Mg2 N4 Si1 Sn1 (space group I-4, No. 82) was studied in LDA, where its volume per atom equals 11.9 Å3/atom. Ba2 O6 Ru1 Ti1 (space group P4/mmm, No. 123) ((100) biaxial strain, ε = +1.5%) was studied in LDA, where its density of states within about 0.2 eV of the Fermi energy equals 0.411 states/eV per atom. Within GGA-PBE, a sheet of Se2 W1 is found to have an electron affinity of 3.41 eV. AlBN2 (space group P3m1) (+2.4% uniaxial strain along [0001]) was studied in GGA-PBEsol (remark: doubtful), where its Δn (ne − no) equals 0.047.